DFT results

* short-circuited Al(111)/wurtzite Al₀.₆₇Sc₀.₃₃N(0001)/Al(111) capacitor, 8 cation planes thick, ordered alloy with zigzag chains of the rarer cation, fcc Al strained to fit the film, abrupt single-domain model, with 1 N added for each outermost cation at its top interface, polarized toward the top interface: r²SCAN+rVV10 (remark: not checked against measurements) mean out-of-plane polar cation-anion offset in the bulk 0.50 Å
* gas-phase ion-pair formation e⁻ + GeMe2I2 → GeMe2I⁺ + I⁻ + e⁻: CCSD(T)//ωB97X-D3(BJ) (remark: not checked against measurements) thermochemical threshold energy at 0 K 6.72 eV
* amorphous TiO₂ with 4.1×10¹⁴ OH/cm², reaction Mo(NtBu)2(NMe2)2 → Mo(NtBu)2(NMe2)* + NMe2* (Mo(NtBu)2(NMe2)2 = bis(tert-butylimido)bis(dimethylamido)molybdenum), 10 Pa gas pressure, 1.46 nm² cell: transition-state theory on HSE06-D3(BJ)//r²SCAN+rVV10 (remark: r2SCAN+rVV10 missed its lab check on sticking probabilities; a higher saddle may lie on the way; a lower path may exist; one patch of a glass that a learned potential made; the product can fall back, so it assumes a further step that takes 1 s; the saddle covers only part of the step; the saddle may be that of another motion; with estimated vibrations) log10 of the net rate per site in s⁻¹, ignoring competing reactions (150 °C) -0.6, log10 of the net rate per site in s⁻¹, ignoring competing reactions (250 °C) -4.1, log10 of the net rate per site in s⁻¹, ignoring competing reactions (350 °C) -6.6, log10 of the net rate per site in s⁻¹, ignoring competing reactions (450 °C) -8.3
* (0001) surface of AlN, three quarters of its topmost aluminum atoms capped by NH₂ and the remainder by NH₃, after exchanging 1.0 NH₂ per square nanometer for chlorine, surface unit cell of 1.00 nm²: HSE06//r²SCAN+rVV10 (remark: the polar slab has an unscreened field) shift of the vacuum level from the unmodified surface (against the potential deep in the slab) 0.54 eV
* substrate-free HfO₂ film 6 cation layers thick, cut parallel to the (010) plane of the monoclinic P21/c crystal, after adsorption of 2 H₂O per 26 Å² on each of the two surfaces: LDA on r²SCAN+rVV10 geometries (remark: not checked against measurements) energy relative to the bulk monoclinic (P21/c) phase and free H2O at 0 K -153.1 meV per cation
* Cu (Fm-3m), in biaxial tension in (110), equal strains in the plane, free along its normal: r2SCAN (remark: past the first instability in r2SCAN) mean in-plane true stress (at 20% biaxial strain) 24.7 GPa, mean in-plane true stress (at 22% biaxial strain) 24.8 GPa, mean in-plane true stress (at 24% biaxial strain) 24.5 GPa, mean in-plane true stress (at 26% biaxial strain) 24.1 GPa
* gas-phase protolysis Pt(MeCp)(CH3)3 + HI → Pt(CH3)3I + MeCpH, MeCpH: 1-methylcyclopentadiene: transition-state theory with Eckart tunneling on PW6B95-D3(BJ)//ωB97X-D3(BJ) (remark: the same calculation in ωB97M-V missed its lab check on rates) log10 of the rate constant in cm³ molecule⁻¹ s⁻¹ (100 °C, high-pressure limit) -22.0, log10 of the rate constant in cm³ molecule⁻¹ s⁻¹ (200 °C, high-pressure limit) -20.3, log10 of the rate constant in cm³ molecule⁻¹ s⁻¹ (300 °C, high-pressure limit) -19.2, log10 of the rate constant in cm³ molecule⁻¹ s⁻¹ (400 °C, high-pressure limit) -18.3
* Si(SiH₃)Cl₂⁻(g) → SiCl₂(g) + SiH₃⁻(g): ωB97M-V//ωB97X-D3(BJ) (remark: not checked against measurements) dissociation energy at 0 K 2.51 eV
* bare tungsten(110), reaction C2H5O* → C2H4 + OH* at a full inhibitor layer of ethanol (bound by EtOH → C2H5O* + ½ H2; 6.7 per nm²), 1.48 nm² surface unit cell: RPBE//r²SCAN+rVV10 (remark: r2SCAN+rVV10 missed its lab check on layers' densities and losses) activation barrier 1.19 eV, largest barrier from a minimum on the path itself 1.81 eV, reaction energy (to the adsorbed products) 0.80 eV, reaction energy (to the separated products) -0.11 eV, desorption energy of the gaseous product -0.91 eV
* transition state 2 of the Si(CH₃)(OH)₂-NHSiH₃ + OH⁻ reaction in aqueous solution (Si–N scission, cluster model of SiCN), 3 further explicit waters, etchant at 1 mol/L, associative path; at this point: Si-N breaks and H transfer: ωB97M-V/SMD//B3LYP-D4 Si-N Wiberg bond order (bond to the leaving group) 0.46, intrinsic atomic orbital charge on the central Si 1.74 e, intrinsic atomic orbital charge on the leaving N -1.06 e
* the product complex of the gas-phase ligand exchange Ti(N(CH3)2)4 + AlH3 → TiH(N(CH3)2)3 + AlH2(N(CH3)2), singlet: ωB97X-D3(BJ) Ti-N distance (bond that the reaction breaks) 2.22 Å, Ti-N Mayer bond order (bond that the reaction breaks) 0.45, Al-H distance (bond that the reaction breaks) 3.97 Å, Al-H Mayer bond order (bond that the reaction breaks) 0.00, Ti-H distance (bond that the reaction forms) 1.71 Å, Ti-H Mayer bond order (bond that the reaction forms) 0.97
* gas-phase dissociation HfCp2Me2⁺ → HfCpMe2 + Cp⁺: ωB97M-V//ωB97X-D3(BJ) (remark: not checked against measurements) dissociation energy at 0 K 5.01 eV
* Si(111), with one H on each top Si atom, band of the rock of CH3 bonded to N (mixed with the rock of CH3 bonded to C; the higher in wavenumber of 2 such; 3 modes per cell) at the reacting site after the step Si-H* + Hf(NEtMe)4 → Si-Hf(NEtMe)3* + HNEtMe, 1.2 nm² cell: PBEsol (remark: the product may have lower forms) harmonic wavenumber (intensity-weighted mean) 1199 cm-1
* hafnium disilicide (Cmcm, no. 63), migration of a lattice Hf atom into a neighboring V_Hf site, hop length 3.58 Å, hop vector (0, -0.21, -0.5) in units of the lattice vectors a, b, c: r²SCAN + a wind-force scattering model (remark: this method missed its lab check; another atom leaves its site on the way; its sign is often wrong in transition metals) electron-wind coefficient K, the wind's effective charge times the resistivity (negative if pushed along the electron flow) (current along the jump) 62 μΩ cm, electron-wind coefficient K, the wind's effective charge times the resistivity (negative if pushed along the electron flow) (current along b) 228 μΩ cm, electron-wind coefficient K, the wind's effective charge times the resistivity (negative if pushed along the electron flow) (current along c) -417 μΩ cm
* tetragonal (P42/nmc) ZrO2 with Y on 6.25% of the cation sites and compensating vacancies on 1.56% of the O sites, clamped to the polar phase's (001) plane at 0% biaxial strain, in its own lowest orientation, one quasi-random Zr30Y2O63 cell: LDA (remark: not checked against measurements) shortest edge of the pseudocubic cell 5.032 Å, middle edge of the pseudocubic cell 5.035 Å, longest edge of the pseudocubic cell 5.220 Å
* elemental rhodium (Fm-3m, no. 225), F bound to a monovacancy, equilibrium vacancies, 1 bar HF + 1 bar H₂, compound formation excluded: RPBE on rescaled r²SCAN geometries (remark: not checked against measurements) log10 of the solubility in F atoms per host atom (100 °C) -56.2, log10 of the solubility in F atoms per host atom (400 °C) -32.3, log10 of the solubility in F atoms per host atom (800 °C) -21.1